NbTi3O8 (Pmm2) by r2SCAN+SOC => density of states N(E) averaged over approximately EF ± 0.4 eV 0.476 states/eV per atom